Calculations on negative charge carriers (e⁻) in GaIn7P8 (F-43m) with PBEsol on HSE06 bands yield a m*_DOS (all valleys, 300 K) of 0.099 m_e, a band-edge effective density of states at T = 300 K of 0.078 ×10¹⁹ per cm³, a S (model, 1e18 cm⁻³, 300 K) of -160 μV K⁻¹, a modelled peak thermoelectric power factor at 300 K of 14 μW/(cm K²), an electronic part of the relative permittivity (ε_el) of 9.50 and a static dielectric constant ε_0 of 12.4. Calculations on hole transport in CdTe4Zn3 (P-43m) with PBEsol on HSE06 bands + SOC yield a m*_DOS (all valleys, 300 K) of 0.78 m_e, a band-edge effective density of states at T = 300 K of 1.7 ×10¹⁹ per cm³, a S (model, 1e18 cm⁻³, 300 K) of 430 μV K⁻¹, a modelled peak thermoelectric power factor at 300 K of 14 μW/(cm K²), an electronic part of the relative permittivity (ε_el) of 7.30 and a static dielectric constant ε_0 of 10.0. With PBEsol on HSE06 bands, we obtain for negative charge carriers (e⁻) in tetragonal magnesium difluoride a m*_DOS (all valleys, 300 K) of 0.53 m_e, a band-edge effective density of states at T = 300 K of 0.98 ×10¹⁹ per cm³, a S (model, 1e18 cm⁻³, 300 K) of -360 μV K⁻¹, a modelled peak thermoelectric power factor at 300 K of 2.1 μW/(cm K²), an electronic part of the relative permittivity (ε_el) of 1.90 and a static dielectric constant ε_0 of 5.3. With PBEsol on HSE06 bands, we obtain for negative charge carriers (e⁻) in corundum-type gallium sesquioxide a m*_DOS (all valleys, 300 K) of 0.26 m_e, a band-edge effective density of states at T = 300 K of 0.33 ×10¹⁹ per cm³, a S (model, 1e18 cm⁻³, 300 K) of -270 μV K⁻¹, a modelled peak thermoelectric power factor at 300 K of 5.8 μW/(cm K²), an electronic part of the relative permittivity (ε_el) of 3.90 and a static dielectric constant ε_0 of 14.5. With PBEsol on HSE06 bands + SOC, we obtain for hole transport in Mg4SeTe3 (P-4m2) a m*_DOS (all valleys, 300 K) of 0.83 m_e, a band-edge effective density of states at T = 300 K of 1.9 ×10¹⁹ per cm³, a S (model, 1e18 cm⁻³, 300 K) of 430 μV K⁻¹, a modelled peak thermoelectric power factor at 300 K of 3.3 μW/(cm K²), an electronic part of the relative permittivity (ε_el) of 4.80 and a static dielectric constant ε_0 of 7.3. With PBEsol on HSE06 bands + SOC, we obtain for negative charge carriers (e⁻) in B3 magnesium telluride a m*_DOS (all valleys, 300 K) of 0.18 m_e, a band-edge effective density of states at T = 300 K of 0.20 ×10¹⁹ per cm³, a S (model, 1e18 cm⁻³, 300 K) of -240 μV K⁻¹, a modelled peak thermoelectric power factor at 300 K of 4.4 μW/(cm K²), an electronic part of the relative permittivity (ε_el) of 4.90 and a static dielectric constant ε_0 of 7.3. With PBEsol on HSE06 bands + SOC, we obtain for negative charge carriers (e⁻) in AlGa3P4 (P-43m) a m*_DOS (all valleys, 300 K) of 1.3 m_e, a band-edge effective density of states at T = 300 K of 3.8 ×10¹⁹ per cm³, a S (model, 1e18 cm⁻³, 300 K) of -460 μV K⁻¹, a modelled peak thermoelectric power factor at 300 K of 35 μW/(cm K²), an electronic part of the relative permittivity (ε_el) of 8.70 and a static dielectric constant ε_0 of 10.8. Calculations on negative charge carriers (e⁻) in chalcopyrite silver indium disulfide (I-42d) with PBEsol on HSE06 bands yield a m*_DOS (all valleys, 300 K) of 0.17 m_e, a band-edge effective density of states at T = 300 K of 0.17 ×10¹⁹ per cm³, a S (model, 1e18 cm⁻³, 300 K) of -230 μV K⁻¹, a modelled peak thermoelectric power factor at 300 K of 6.4 μW/(cm K²), an electronic part of the relative permittivity (ε_el) of 6.30 and a static dielectric constant ε_0 of 9.7.